First-principles data

Sr3Ti2SnO9 (strontium titanium tin oxide) (space group #123) by r²SCAN => calculated smallest direct gap 2.660 eV
Ba2LaTaO6 (barium lanthanum tantalum oxide) (space group #12), +2% isotropic strain within the (001) plane by GGA-PBEsol => calculated smallest direct gap 3.655 eV
Al4P3As (space group #38), -2.4% isotropic strain within the (001) plane by PBE0@PBE => calculated smallest direct gap 2.769 eV
In4Al2P3As3 (space group #8) by r²SCAN => calculated smallest direct gap 1.257 eV
VAsO5 (space group P-1), +2% biaxial strain in the (001) plane by PBE+D3(BJ) => calculated smallest direct gap 1.329 eV
Ga8SnGeO16 (space group #2), -2% isotropic strain within the (010) plane by HSE06@PBE => calculated smallest direct gap 4.162 eV
CdHgTe2 (space group P3m1), +0.5% biaxial strain in the (0001) plane by HSE => calculated smallest direct gap 0.342 eV
CuGaAsCl (space group I212121), -2.4% biaxial strain in the (100) plane, other dimensions held by HSE => calculated smallest direct gap 1.499 eV